With ωB97M-V//ωB97X-D3(BJ), we obtain for gaseous Pt(OAc)2⁺ (cation of: bis(acetato)platinum) a ground-state spin multiplicity of 2.
Calculations on a defect pair of Al substituting for Zn and a missing O atom in indium gallium zinc oxide (space group P2/m) (ordered-cation cell, O site, neighbours 2 Ga + 2 Zn, d_avg = 2.03 Å, M = 1 μB (q = +2), M = 0 μB (q = +1), metastable at q = +2) with HSE06 (remark: one charge is never the lowest (negative U); the pair isn't bound at some charges) yield a mass-weighted displacement ΔQ between the charge states (+2/+1) of 4.94 amu^½ Å and a largest displacement of an atom between the charge states (+2/+1) of 0.27 Å.